Computed values

compound & symmetry & system & theory & remark & result \\
\hline
W$_{2}$B$_{3}$(100) slab & #44 & 7.6 Å slab & HSE & - & density of states within about 0.2 eV of the Fermi level 0.252 states/eV per atom \\
Y3IrAu2In3 & P-62m & (10-10) surface, 6.6 Å film & vdW-DF-C09 & - & density of states within about 0.2 eV of the Fermi level 0.895 states/eV per atom \\
Mg$_{5}$NiZn$_{4}$(110) slab & #123 & 9.0 Å slab & r²SCAN & - & density of states within about 0.2 eV of the Fermi level 0.369 states/eV per atom \\
LaPt & #225 & - & r2SCAN+SOC & - & density of states within about 0.2 eV of the Fermi level 0.521 states/eV per atom; mean Fermi velocity 7.014 10⁵ m/s \\
Ni$_{2}$AuCu$_{8}$ & - & film with its surfaces parallel to the (001) planes, ~11 Å thick, indexed on the ordered crystal's axes & HSE & - & density of states within about 0.2 eV of the Fermi level 0.283 states/eV per atom \\
Cu3Au-type VIr$_{3}$(311) slab & - & 5.7 Å slab & r²SCAN & - & density of states within about 0.2 eV of the Fermi level 1.114 states/eV per atom \\
Zr$_{3}$Mn$_{2}$Au(110) slab & #123 & 6.7 Å slab & GGA-PBEsol & - & density of states within about 0.2 eV of the Fermi level 1.056 states/eV per atom; spin polarisation near the Fermi level -37.82 %; largest spin moment on one atom 2.158 μB \\
NpOSe & P4/nmm & - & HSE & doubtful & density of states within about 0.2 eV of the Fermi level 0.556 states/eV per atom; spin polarisation near the Fermi level 97.69 % \\
W$_{6}$Mo(101) slab & #139 & 9.4 Å slab & WC & - & density of states within about 0.2 eV of the Fermi level 0.763 states/eV per atom \\
HfZr$_{4}$Zn(110) slab & #123 & 8.9 Å slab & r2SCAN+SOC & - & density of states within about 0.2 eV of the Fermi level 1.519 states/eV per atom \\
Mg$_{5}$Zn(110) slab & #123 & 8.9 Å slab & r²SCAN & - & density of states within about 0.2 eV of the Fermi level 0.373 states/eV per atom \\
NbNiAs(001) slab & #62 & 3.6 Å slab & r2SCAN+rVV10 & - & density of states within about 0.2 eV of the Fermi level 1.014 states/eV per atom \\
AgCu6 & R-3 & (11-20) surface, 6.8 Å film & GGA-PBEsol & - & density of states within about 0.2 eV of the Fermi level 0.349 states/eV per atom \\
TiRhCoZn & #216 & - & HISS & - & density of states within about 0.2 eV of the Fermi level 0.052 states/eV per atom \\
MgYCu$_{2}$(110) slab & #225 & 4.6 Å slab & GGA-PBEsol & doubtful & density of states within about 0.2 eV of the Fermi level 1.016 states/eV per atom \\
CrCuAl & #129 & - & GGA-PBEsol & - & density of states within about 0.2 eV of the Fermi level 0.422 states/eV per atom; shear modulus (Hill average) 94.53 GPa; Young's modulus (Hill average) 240.0 GPa; elastic constant C11 272.9 GPa; elastic constant C12 128.7 GPa; elastic constant C13 129.6 GPa \\
MgAgCu & #129 & - & TASK & - & density of states within about 0.2 eV of the Fermi level 0.271 states/eV per atom \\
AuCuIn & I4/mmm & (001) surface, 13.6 Å film & GGA-PBEsol & - & density of states within about 0.2 eV of the Fermi level 0.317 states/eV per atom \\
MgSc$_{4}$AgZn$_{2}$(11$\bar{2}$0) slab & #166 & 11.9 Å slab & r2SCAN+SOC & - & density of states within about 0.2 eV of the Fermi level 0.933 states/eV per atom \\
Ba$_{4}$PoI$_{4}$(110) slab & #12 & 9.2 Å slab & GGA-PBEsol & - & density of states within about 0.2 eV of the Fermi level 0.683 states/eV per atom \\
Sc$_{3}$Cu$_{3}$SiGe$_{2}$(10$\bar{1}$0) slab & #189 & 5.6 Å slab & r²SCAN & - & density of states within about 0.2 eV of the Fermi level 0.420 states/eV per atom \\
CsKPt2O4 & Amm2 & (010) surface, 7.6 Å film & HSE & - & density of states within about 0.2 eV of the Fermi level 0.403 states/eV per atom \\
La$_{2}$Au$_{4}$Ag$_{3}$ & - & film with its surfaces parallel to the (001) planes, roughly 7 angstroms thick, using the ordered phase's crystallographic axes, outermost gold atoms replaced by copper & GGA-PBEsol & - & density of states within about 0.2 eV of the Fermi level 0.670 states/eV per atom \\
V$_{3}$Mo$_{3}$Sb$_{2}$(10$\bar{1}$0) slab & #155 & 6.1 Å slab & HSE & - & density of states within about 0.2 eV of the Fermi level 0.487 states/eV per atom \\